DFT results

Within HSE06 on r2SCAN geometries, 1/6[11-2](111) slip in cubic AlSb [F-43m] (in the glide set) (remark: not checked against measurements) is found to have an unstable SFE with out-of-plane relaxation only of 1143 mJ/m² and a generalized stacking fault energy (GSFE) at the end of the slip path, relaxed only normal to the fault plane of 29.0 mJ/m².
1/6[11-2](111) slip in cubic GaP [F-43m] (in the glide set, beside an intrinsic fault, as in twinning) was studied in HSE06 on r2SCAN geometries (remark: not checked against measurements), where its γus (normal relaxation only, referenced to perfect crystal) equals 1467 mJ/m² and its GSFE at full slip relative to the perfect crystal, out-of-plane relaxation only equals 31.4 mJ/m².
Within DFT (r2SCAN), [100](001) slip in cubic CoSi [P213] (between atomic planes 1.28 Å apart) (remark: not checked against measurements; a lower, probably false magnetic state was set aside; this method probably overstates the magnetism) is found to have an unstable SFE with out-of-plane relaxation only of 2314 mJ/m² and a fraction of the full slip at which the generalized stacking fault energy peaks, relaxed only along the normal of 0.33.
1/2[110](001) slip in cubic NbC [Fm-3m] was studied in DFT (r2SCAN) (remark: not checked against measurements), where its unstable SFE with out-of-plane relaxation only equals 2325 mJ/m², its fraction of the full slip at which the generalized stacking fault energy peaks, relaxed only along the normal equals 0.5 and its ideal shear strength (atoms relaxed only normal to the slip plane) equals 28.63 GPa.